Computed values

Co2Cu2Ni intermetallic in C2/m; PBEsol+DMFT; largest lasting moment of a d shell in the paramagnet 1.211 μB; largest instantaneous moment of a d shell 1.708 μB; mass enhancement of the quasiparticles 3.388
cobalt boride (Co3B) in Pnma; PBEsol+DMFT; largest lasting moment of a d shell in the paramagnet 0.532 μB; largest instantaneous moment of a d shell 1.527 μB; mass enhancement of the quasiparticles 1.869